Crystal & Symmetry & System & Method & Remark & Result & measured \\
\hline
NaGaGeSe$_{3}$S & P1, No. 1 & - & PET-OMAD-S (machine-learned potential) & - & heat of formation -0.6 eV per atom & - \\
B$_{2}$AsSb & R3m, No. 160 & -3% axial strain in the [1-100] direction & PET-MAD-S 1.6 (machine-learned potential) & - & V/N 16 Å³/atom & - \\
W$_{4}$Mo$_{3}$ & R-3m, No. 166 & - & TM & - & density of states within about 0.2 eV of the Fermi energy 0.491 states/eV per atom & - \\
MgTa$_{2}$C & R-3m, No. 166 & - & GGA-PBEsol & - & heat of formation -0.3 eV per atom & - \\
Ga$_{4}$AsP$_{3}$ & P-43m, No. 215 & - & r²SCAN & - & mass density 4.449 g/cm^3; average nearest-neighbor distance ⟨d$_{NN}$⟩ 2.377 Å; cell parameter a 5.504 Å; mean P–neighbor distance (4 nearest neighbors) 2.370 Å; mean As–neighbor distance (4 nearest neighbors) 2.423 Å & - \\
Al$_{3}$GaP$_{2}$As$_{2}$ & Pmm2, No. 25 & - & PET-OMAD-S (machine-learned potential) & - & Hill shear modulus 39.22 GPa; E$_{VRH}$ 99.97 GPa; Poisson's ratio from the Hill-averaged bulk and shear moduli 0.275; Vickers hardness H$_{V}$ from an empirical formula 5.922 GPa; speed of sound (longitudinal, polycrystalline) 6.014 km/s; transverse sound velocity v$_{t}$ of the polycrystalline aggregate 3.353 km/s & - \\
Cs$_{2}$MnF$_{5}$ & P4/mmm, No. 123 & - & HISS & - & total magnetic moment per atom 0.0 Bohr magnetons per atom & - \\
Au$_{3}$Cu & Pm-3m, No. 221 & -4.5% uniaxial deformation along [111], cell otherwise fixed & LDA (VWN) & doubtful & density of states within about 0.2 eV of the Fermi energy 0.282 states/eV per atom; Fermi-surface average of v$_{F}$ 8.864 10⁵ m/s & - \\
CaMgAl$_{4}$ & F-43m, No. 216 & - & PET-OMAD-S (machine-learned potential) & - & bulk elastic modulus 56 GPa & - \\
MgCd$_{4}$O$_{5}$ & I4/m, No. 87 & +1% equibiaxial strain in (100) & SevenNet-0 (machine-learned potential) & - & energy relative to the unstrained structure 1.317 meV per atom; direction-averaged in-plane stress σ$_{ip}$ (positive for tension) 1.609 GPa & - \\
LiYPtSn & F-43m, No. 216 & - & AM05 & - & CBM effective mass 1.14 m_e & - \\
MgZn$_{3}$Se$_{4}$ & Pm, No. 6 & - & PBEsol+D3(BJ) & - & heat of formation -0.7 eV per atom & - \\
Nb$_{2}$V$_{3}$Al & R-3m, No. 166 & - & r²SCAN & - & cell parameter a 4.906 Å; unit-cell edge length c 13.13 Å; mass density 6.653 g/cm^3; average nearest-neighbor distance ⟨d$_{NN}$⟩ 2.622 Å & - \\
Ta$_{2}$SiB & P6$_{3}$/mmc, No. 194 & at the lattice parameters of Ta$_{2}$GaB & GGA-PBEsol & - & room-temperature resistivity 14 μΩ cm & - \\
NiCu$_{3}$ & Pm-3m, No. 221 & at the lattice parameters of NiPt$_{3}$ & HSE12s & doubtful; without LO-TO splitting & top zone-centre optical mode 151 cm-1 & - \\
Y$_{2}$Zr$_{3}$Zn$_{2}$ & R3m, No. 160 & - & GGA-PBEsol & - & V/N 22 Å³/atom & - \\
MgHgZnCdTe$_{4}$ & Cm, No. 8 & - & r²SCAN & - & theoretical minimum vertical band gap 0.974 eV & - \\
Zr$_{4}$AlC$_{2}$Sb & P-6m2, No. 187 & - & HSE06 & - & heat of formation -0.9 eV per atom & - \\
BiNbO4 & I41/a & - & HSE06+BSE & - & binding energy of the first direct exciton 0.394 eV; excitation energy of the lowest-lying bright excitonic state 3.849 eV; 589 nm refractive index with excitonic contributions included 2.539 & - \\
BeCdGe2P4 & I-4 & - & TASK & - & direction-averaged hole mass m$_{h}$ (harmonic mean) 0.260 m_e & - \\
Cu$_{2}$CdGeS$_{2}$Te$_{2}$ & C2, No. 5 & - & r²SCAN & - & heat of formation -0.4 eV per atom & - \\
Al$_{3}$P$_{2}$N & P-4m2, No. 115 & - & HSE06 & - & CBM effective mass 0.34 m_e & - \\
Nb$_{2}$Ni$_{2}$SiGe & Imma, No. 74 & - & LDA & - & density of states within about 0.4 eV of the Fermi energy 0.692 states/eV per atom & - \\
ferroelectric LiTaO3 & R3c & - & r²SCAN & - & heat of formation -2.9 eV per atom & formation enthalpy = -1419.2 kJ/mol (hexagonal, 298 K) \\